According to r2SCAN+rVV10, the reaction O-TaCl2(OH)2* + H2O → O-TaCl(OH)3* + HCl (co-reactant's ligand exchange; following O-H* + TaCl5 → O-TaCl4* + HCl and then O-TaCl4* + H2O → O-TaCl3(OH)* + HCl and then O-TaCl3(OH)* + H2O → O-TaCl2(OH)2* + HCl; the grafted Ta is bonded to one O and one OH of the surface) on SiO2(101) (α-cristobalite, 4.9 single silanols/nm²) (computational cell spanning 1.63 nm^2) has a Δμ_⊥ per cell after the step vs. the surface before it (positive outward, any gas product removed) of 0.13 e Å.

At the r2SCAN+rVV10 level, the etch step (*Si)SiF3 + H2O(g) → *SiH + SiF3(OH)(g) (H2O breaking the last Si-Si back bond; once the site has reacted with 2 F2) on F-terminated Si(110) (one F per surface Si atom) (lateral cell size: 1.25 nm²) shows an outward dipole moment of the cell at the TS relative to the unreacted surface of 0.32 e Å, a partial atomic charge (Hirshfeld) of the reacting O in the transition structure of -0.14 e and a partial atomic charge (Hirshfeld) of the reacting H in the transition structure of 0.15 e.